First-principles data

Task: estimate the r2SCAN result for Ta5Ga3B (space group P63/mcm).
Answer: Ta 5d orbital occupancy per atom 4.0, occupied Ta 5d band center relative to the Fermi level -2.52 eV, Ga 4s orbital occupancy per atom 1.0, occupied Ga 4s band center relative to the Fermi level -7.23 eV, Ga 4p orbital occupancy per atom 2.4 and occupied Ga 4p band center relative to the Fermi level -3.08 eV

Task: estimate the r2SCAN result for Sm2(CN2)3 (space group C2/m).
Answer: valence-band hole effective mass at an angle of 3° to the reciprocal axis c* 0.81 m0, b-axis hole effective mass 4.3 m0 and hole effective mass at 3 degrees from the crystallographic a direction 18 m0